orthorhombic TiNiSi (Pnma) was studied in r2SCAN meta-GGA, where its pressure dependence ∂ν_i/∂P of the highest-frequency vibration equals 3.8 cm-1/GPa, its Grüneisen parameter γ_i of the highest-wavenumber mode equals 1.64, its lowest mode Grüneisen parameter γ_i, excluding modes below 50 cm-1 equals 1.2 and its K equals 186 GPa.
Within r2SCAN meta-GGA, NaAl(AsO4)F (C2/c) is found to have a frequency of the strongest IR mode of 830 1/cm, a maximum IR mode intensity of 564 km/mol, a total integrated IR intensity of 4230 km/mol and a highest longitudinal-optic (LO) polar mode frequency of 966 1/cm.
Conduction electrons in hafnon (hafnium(IV) silicate) was studied in r2SCAN + spin-orbit coupling, where its Seebeck coefficient at 900 K and a carrier concentration of 1e+18 cm⁻³ equals -853 μV/K, its Seebeck coefficient at 900 K and a carrier concentration of 1e+19 cm⁻³ equals -655 μV/K, its Seebeck coefficient at 900 K and a carrier concentration of 1e+20 cm⁻³ equals -456 μV/K and its Seebeck coefficient at 900 K and a carrier concentration of 1e+21 cm⁻³ equals -257 μV/K.
Within r2SCAN+U, Fe3(O2)4(PO4)2 (C2/m) (remark: may be too low, without LO-TO splitting) is found to have a high-frequency edge of the phonon DOS of 1361 1/cm.